{"compound": "CuNpO5Sr", "space_group": "P-1", "method": "r²SCAN", "mean electron mass [m_e]": 3.50}
{"compound": "Ca2CrO7V", "space_group": "Cm", "method": "r2SCAN+U", "energy of formation [eV/atom]": -2.69}
{"compound": "Ni2Pt6Zn", "space_group": "P42/mnm", "method": "r²SCAN", "states at Fermi level with spin-orbit coupling [per eV per atom]": 0.74, "cohesive energy with spin-orbit coupling [eV/atom]": 4.81}
{"compound": "B6MgTa2", "space_group": "P6/mmm", "method": "r²SCAN", "states at the Fermi level per eV per atom of its element (Ta 5d)": 0.42, "states at the Fermi level per eV per atom of its element (B 2p)": 0.067}
{"compound": "AtMgNaNiO6", "space_group": "P312", "method": "r2SCAN+U", "electrons per atom (filled shells, Ni 3d)": 8.2, "band centre from the valence band top (filled shells, Ni 3d) [eV]": -2.38, "electrons per atom (filled shells, At 6p)": 1.6, "band centre from the valence band top (filled shells, At 6p) [eV]": -5.72, "electrons per atom (filled shells, O 2p)": 5.0, "band centre from the valence band top (filled shells, O 2p) [eV]": -2.37}
{"compound": "Mg2YZn10", "space_group": "Fmmm", "method": "r²SCAN", "nearest neighbours (Zn–Zn) [Å]": 2.56, "nearest neighbours (Mg–Zn) [Å]": 2.67, "nearest neighbours (Y–Zn) [Å]": 3.14}
{"compound": "Na2O4RbTa", "space_group": "I-42m", "method": "r²SCAN", "electron density of states mass [m_e]": 0.57, "effective density of conduction states at 300 K [per cm³]": 1.1e+19, "distance to the next conduction band [eV]": 2.28, "hole mass [m_e]": 7.1, "hole density of states mass [m_e]": 17, "effective density of valence states at 300 K [per cm³]": 1.8e+21}
{"compound": "GaLaSe5Sr2", "space_group": "Cmc21", "method": "r2SCAN+rVV10", "distance to the next valence band [eV]": 0.00}